{"compound": "trigonal CaScLi2Ga2", "space_group": "P-3m1", "method": "GGA-PBEsol", "density of electronic states g(E) within roughly 0.2 eV on either side of the Fermi level [states/eV per atom]": 0.622}